crystal; system; method; remark; result
BHBr2* → BBr2* + H* on Mo(111); -; r2SCAN+rVV10//rev-vdW-DF2; "the same calculation in rev-vdW-DF2 missed its lab check; only an estimate, as no saddle converged; a reactant or product has no intact minimum; further bonds break past the saddle"; "barrier height from the adsorbed reactant to the transition state 0.72 eV; Ea,app (from the gas-phase reactant) -2.49 eV"
CO2* dissociation to CO* + O* on O/Ru(0001) with an initial coverage of 11.8 O atoms/nm²; supercell area of 1.02 nm²; RPBE//rev-vdW-DF2; -; "barrier height from the adsorbed reactant to the transition state 1.97 eV; reverse barrier height, Eb,rev, from products at infinite separation on the surface 1.58 eV; Ea,app (from the gas-phase reactant) 2.06 eV"